Compound	Space group	Case	Method	Remark	Result
Bi8Cu3La4	P-42m	-	DFT (r2SCAN)	-	calculated energy gap 0.00 eV
Sc3LiS4	C2/m	-	DFT (r2SCAN)	-	calculated density 3.19 g/cm³; energy relative to the most stable decomposition products 0 meV atom⁻¹; cohesive energy E_c 5.27 eV per atom; DOS at E_F 0.36 per eV per atom
magnesium germanium phosphide	I-42d	-	derived from AMSET without the carriers' screening of phonons (r2SCAN's bands fitted to HSE06's, with spin-orbit coupling), and from the phonons' Boltzmann equation (r2SCAN+rVV10)	-	ZT_max (p-type, T = 300 K, calculated κ_ph) 0.0123
Ga2Sc4O	I4/mmm	-	Boltzmann equation in the hybrid HSE06	without scattering by electrons; metallic, and in good metals electrons carry most of the heat; the lattice part leaves out scattering by electrons, so may be too high	κ_L,max/κ_L,min at 300 K (HSE06, BTE) 3.33; phonon thermal conductivity κ_ph in the direction where it is lowest, from the Boltzmann equation with HSE06 at 300 K 2.43 W/(m·K); mean phonon thermal conductivity at 300 K from Boltzmann transport with the HSE06 hybrid functional 6.20 W/(m·K)
Cu3NaF7	C2/c	temperature: 300	Boltzmann equation in PET-OMat, on a structure that the potential relaxed and DFT didn't	-	mode-averaged relative phonon linewidth ⟨Γ/ω⟩ (MLFF + BTE, 300 K) 9.40 %
B2CS	I-42d	-	DFT (r2SCAN)	-	lattice contribution to the thermal conductivity at 300 K, maximized over direction (Boltzmann equation, r2SCAN functional) 146.91 W/(m·K)
Tc2Ge	Pnma	-	DFT (r2SCAN)	-	net magnetization 0.00 μ_B/atom
Ga2Ta	Cmcm	-	Eliashberg theory (on r2SCAN's linear response, with PBEsol's spin-orbit correction)	-	λ_ep⟨(ħω)²⟩ in r²SCAN, including any correction for spin–orbit coupling 108 meV²; logarithmic average phonon frequency ω_log in r2SCAN, including any spin-orbit correction 14.5 meV
Mg2PtO4	Imma	(110) surface	r2SCAN+rVV10	-	surface energy per unit area 1.87 J/m2
LaRb2Cl5	Pnma	-	DFT (r2SCAN)	-	calculated density 3.28 g/cm³; energy relative to the most stable decomposition products -33 meV atom⁻¹; cohesive energy E_c 4.05 eV per atom
Bi4Te2Se	R-3m	-	r2SCAN+D4, with independent particles	-	film k at 248 nm 2.19; refractive index n of the film at 248 nm 0.72
antiperovskite BiSr3N	-	-	r2SCAN+rVV10	-	enthalpy of formation -1.11 eV per atom